r2SCAN meta-GGA run on YIrGe2 (Immm), (105) surface finished: surface energy = 1.22 J/m²
r2SCAN meta-GGA run on LiNi3Ga4 (R-3m), (11-20) facet, non-spin-polarized finished: surface energy = 1.00 J/m²
r2SCAN meta-GGA run on TiW7 (Im-3m), (211) facet finished: surface energy = 3.65 J/m²
r2SCAN meta-GGA run on Ti2V2Ru (I4/mmm), (105) facet finished: surface energy = 2.37 J/m²
r2SCAN meta-GGA run on C15 TaV2 (Fd-3m), (331) facet finished: surface energy = 3.00 J/m²
r2SCAN meta-GGA run on TlAg7Cd16Ga8S32 (Cm), (110) facet finished: surface energy = 0.31 J/m²
r2SCAN meta-GGA run on IrZnIn (Pnma), (112) facet finished: surface energy = 1.21 J/m²
r2SCAN meta-GGA run on Sr3Pd7B2 (R-3m), (10-14) facet finished: surface energy = 1.02 J/m²
r2SCAN meta-GGA run on HoRh2Si2 (I4/mmm), (104) surface finished: surface energy = 1.82 J/m²
r2SCAN meta-GGA run on Hf3ZnO (Cmcm), (001) facet finished: surface energy = 2.04 J/m²
r2SCAN+rVV10 run on Ca3Pd2Al9 (Immm), (012) facet finished: surface energy = 1.25 J/m²
r2SCAN meta-GGA run on Ca2Pd3 (Cmce), (011) facet finished: surface energy = 1.02 J/m²